First-principles data

At the harmonic transition-state theory on r2SCAN+rVV10//rev-vdW-DF2 level, the reaction RuO(tmm)* → Ru(tmm)* + O* on Ru(10-11) (tmm: trimethylenemethane) (remark: the same calculation in rev-vdW-DF2 missed its lab check on barriers) shows a log10 of the forward rate constant in s⁻¹ at 200 °C of 6.9, a log10 of the forward rate constant in s⁻¹ at 300 °C of 7.9, a log10 of the forward rate constant in s⁻¹ at 400 °C of 8.6 and a log10 kb (s⁻¹ per site, unit coverages) at 300 °C of 6.7.
At the harmonic transition-state theory on r2SCAN+rVV10//rev-vdW-DF2 level, cyclo[CH(O)CHCHCHCHCH]_ads → cyclo[CCHCH(O)CHCHCH]_ads + H_ads at the molybdenum (321) surface (remark: the same calculation in rev-vdW-DF2 missed its lab check on barriers) shows a log10 of the forward rate constant in s⁻¹ at 200 °C of 1.7, a log10 of the forward rate constant in s⁻¹ at 300 °C of 3.6, a log10 of the forward rate constant in s⁻¹ at 400 °C of 5.0 and a log10 kb (s⁻¹ per site, unit coverages) at 300 °C of 1.3.